{"compound": "Bi₂GeO₅", "space_group": "Cmc2₁, #36", "system": "self-localized electron", "method": "r²SCAN", "remark": "no self-trapped carrier was found", "trapping energy [eV]": 0.00}
{"compound": "C₁₀H₁₀Na₂O₈S₂", "space_group": "P2₁/c, #14", "system": "hole self-trapping", "method": "r2SCAN+rVV10", "trapping energy [eV]": 0.25, "level above valence band [eV]": 0.74, "distortion energy [eV]": 0.49}
{"compound": "PdSeO4", "space_group": "C2/c", "system": "self-trapped hole", "method": "r²SCAN", "trapping energy [eV]": 0.07}
{"compound": "ordered Mg₀.₈Cd₀.₂S", "space_group": "I4̄m2, #119", "system": "hole self-trapping", "method": "r²SCAN", "trapping energy [eV]": 0.08, "level above valence band [eV]": 0.54, "distortion energy [eV]": 0.46}
{"compound": "Bi₁₄O₁₆(SeO₄)₅", "space_group": "C2, #5", "system": "hole self-trapping", "method": "r²SCAN", "trapping energy [eV]": 0.50, "level above valence band [eV]": 1.24, "distortion energy [eV]": 0.74}
{"compound": "Ba₂HfTiO₆", "space_group": "P4mm, #99", "system": "self-localized electron", "method": "r²SCAN", "trapping energy [eV]": 0.19, "level below conduction band [eV]": 0.89, "distortion energy [eV]": 0.70}
{"compound": "Y₃Cu₃Sb₄", "space_group": "I4̄3d, #220", "system": "self-localized electron", "method": "r²SCAN", "remark": "no self-trapped carrier was found", "trapping energy [eV]": 0.00}
{"compound": "YSc₂In₃Se₆", "space_group": "C2/m, #12", "system": "hole self-trapping", "method": "r2SCAN+rVV10", "remark": "no self-trapped carrier was found", "trapping energy [eV]": 0.00}
{"compound": "SbSiTe₃", "space_group": "R3̄, #148", "system": "self-localized electron", "method": "r2SCAN+rVV10", "remark": "no self-trapped carrier was found", "trapping energy [eV]": 0.00}
{"compound": "rutile tin dioxide", "space_group": "P4₂/mnm, #136", "system": "hole self-trapping", "method": "r²SCAN", "trapping energy [eV]": 0.19, "level above valence band [eV]": 1.11, "distortion energy [eV]": 0.92, "hopping barrier [eV]": 0.13}
{"compound": "Ba3Ti2O7", "space_group": "Fmm2", "system": "self-trapped hole", "method": "r²SCAN", "trapping energy [eV]": 0.47, "level above valence band [eV]": 1.36, "distortion energy [eV]": 0.89, "hopping barrier [eV]": 0.15}
{"compound": "skutterudite iridium triphosphide", "system": "hole self-trapping", "method": "r²SCAN", "remark": "no self-trapped carrier was found", "trapping energy [eV]": 0.00}
{"compound": "Er₂HfS₅", "space_group": "Pnma, #62", "system": "self-localized electron", "method": "r²SCAN", "remark": "no self-trapped carrier was found", "trapping energy [eV]": 0.00}
{"compound": "frohbergite (iron ditelluride)", "system": "self-localized electron", "method": "r²SCAN", "remark": "no self-trapped carrier was found", "trapping energy [eV]": 0.00}
{"compound": "Cs₂Pd(N₃)₄ (cesium tetraazidopalladate(II))", "space_group": "P2₁/c, #14", "system": "self-localized electron", "method": "r²SCAN", "trapping energy [eV]": 0.74, "level below conduction band [eV]": 1.55, "distortion energy [eV]": 0.81}
{"compound": "BaIn2Se4", "space_group": "Fddd", "system": "self-trapped hole", "method": "r2SCAN+rVV10", "remark": "no self-trapped carrier was found", "trapping energy [eV]": 0.00}